When the reaction Ru(dmbd)(CO)3* → Ru(CH3C(CH2)C(CH2)CH2)(CO)3* + H* on Al-terminated RuAl(100) precovered with 14.9 Al per nm² (1.61 nm² cell, dmbd: 2,3-dimethylbutadiene) is calculated with harmonic transition-state theory on RPBE//rev-vdW-DF2 (remark: the barrier may be far too high, as the path may not begin at the reactant's lowest pose; the layer is metastable; DFT didn't follow the whole path; may be too fast, as any rise to the separated fragments isn't counted), the log10 of the fraction of gas-phase collisions with the surface that lead to reaction at 300 °C is -26.3. We ran r2SCAN on HSE06 geometries on Ca_Hf-Ti_Hf in monoclinic HfO2 (No. 14) (charge -1, spin 1/2, about C1 symmetry, nucleus: Ti with 6 O at 1.84 to 2.16 Å, part of the defect, 2.78 Å from the atom with the most spin) (remark: this charge is never the stable one) and found that its ∫(ρ↑ − ρ↓) dV over the atom's Voronoi cell is -0.022 electrons. When a near-interface Ga dangling bond with three N back-bonds at Al2O3/Al0.25Ga0.75N(0001) (0.9 Å into the Al0.25Ga0.75N from interface 1, the Ga face, (0001), of Al0.25Ga0.75N against Al2O3, total charge 0, reaction: Ga-H + NH3 → Ga-NH2 + H2) is calculated with r2SCAN + transition-state theory with a kT/h prefactor (remark: one path at one site in one model; an end point may not be fully relaxed; not checked against measurements), the lg(k_f/s⁻¹), ZPE-corrected, at 125 °C is 5.7, the lg(k_f/s⁻¹), ZPE-corrected, at 400 °C is 8.8, the log10 k_−1 (k_−1 in s⁻¹, reverse step, ZPE-corrected) at 125 °C is 4.3 and the log10 k_−1 (k_−1 in s⁻¹, reverse step, ZPE-corrected) at 400 °C is 8.1. When gaseous VCl3(OSiMe3) (name: trichloro(trimethylsiloxo)vanadium) is calculated with binary-encounter-Bethe (BEB) theory on Hartree-Fock orbitals with an ωB97M-V threshold (remark: not checked against measurements; its ionization threshold is unsure), the electron-impact ionization rate constant (Maxwellian EEDF, T_e = 2 eV) is 2.8e-16 m³/s, the electron-impact ionization rate constant (Maxwellian EEDF, T_e = 3 eV) is 3e-15 m³/s, the electron-impact ionization rate constant (Maxwellian EEDF, T_e = 5 eV) is 2.5e-14 m³/s and the electron-impact ionization rate constant (Maxwellian EEDF, T_e = 10 eV) is 1.5e-13 m³/s. When polar orthorhombic (Pca21) ZrO2 with Ti on 12.5% of the cation sites (clamped to the polar phase's (001) plane at +2% biaxial strain, in its own lowest orientation, one quasi-random Zr28Ti4O64 cell) is calculated with HSE06 on r2SCAN+rVV10 geometries (remark: not checked against measurements), the calculated energy band gap (counting any defect levels) is 4.76 eV. We ran RPBE//rev-vdW-DF2 on adsorbed CH2CHCHCCH2 on the Al/Cu-terminated (001) facet of the η2 phase of CuAl (lattice parameters a > c > b) (remark: the same calculation in rev-vdW-DF2 missed its lab check on binding energies) and found that its harmonic Gibbs free energy of adsorption at 10 Pa and 200 °C is 0.08 eV, its harmonic Gibbs free energy of adsorption at 10 Pa and 300 °C is 0.39 eV and its harmonic Gibbs free energy of adsorption at 10 Pa and 400 °C is 0.69 eV. We ran r2SCAN meta-GGA on a Zn atom (bonded to 4 O; 3.98 Å from the defect) (the higher in coupling of 2 such) at an O vacancy (charge +2; the missing O was bonded to 3 In and 1 Zn; nearest metals In at 2.2 Å, Zn at 2.4 Å, In at 2.4 Å, In at 2.5 Å and Zn at 2.8 Å) in amorphous oxide with a metal composition of In:Ga:Zn = 2:1:3 (remark: such values missed their lab check; a learned potential made the glass) and found that its ⁶⁷Zn NMR quadrupolar coupling parameter C_Q is 40.2 MHz and its η_Q is 0.04. When gaseous Sn(iPr)(NMe2)2 (name: bis(dimethylamido)(isopropyl)tin) is calculated with binary-encounter-Bethe (BEB) theory on G0W0 levels//ωB97X-D3(BJ) (remark: not checked against measurements), the total electron-impact ionization cross section at 8 eV is 0.230 Å², the total electron-impact ionization cross section at 10 eV is 1.26 Å², the total electron-impact ionization cross section at 12 eV is 2.65 Å², the total electron-impact ionization cross section at 15 eV is 5.89 Å², the total electron-impact ionization cross section at 20 eV is 13.0 Å² and the total electron-impact ionization cross section at 30 eV is 23.0 Å².